Computed values

bare Mo(110) versus 4H-SiC(0001), with one H on each top Si atom, initial uptake of MoO2Cl2 after the inhibitor (dimethylamino)trimethylsilane (100 Pa; a full layer wherever it stays), precursor partial pressure 10 Pa by transition-state theory on r2SCAN+rVV10 (no better than guessing on published processes) (remark: this method missed its lab check on sticking probabilities; first steps on ideal surfaces, not a film's selectivity; the limits are for a further step that takes 1 s or no time; this approach missed its lab check on selectivity; uptake on Mo(110) may be too high) => lower limit of log10 of the uptake rate on Mo(110) over that on H-terminated SiC (400 °C) 11.3, lower limit of log10 of the uptake rate on Mo(110) over that on H-terminated SiC (550 °C) 10.1, upper limit of log10 of the uptake rate on Mo(110) over that on H-terminated SiC (400 °C) 12.4, upper limit of log10 of the uptake rate on Mo(110) over that on H-terminated SiC (550 °C) 13.2